With DFT-r2SCAN, we obtain for cleavage on the (001) plane of NbAl3 in I4/mmm (D022 structure, cut between atomic planes 2.14 Å apart, with Al outermost on one side and Nb and Al on the other) a rigid separation energy (at a rigid opening of 0.15 Å) of 0.114 J/m², a rigid separation energy (at a rigid opening of 0.3 Å) of 0.400 J/m², a rigid separation energy (at a rigid opening of 0.45 Å) of 0.788 J/m², a rigid separation energy (at a rigid opening of 0.6 Å) of 1.219 J/m², a rigid separation energy (at a rigid opening of 0.66 Å) of 1.399 J/m² and a rigid separation energy (at a rigid opening of 0.8 Å) of 1.816 J/m².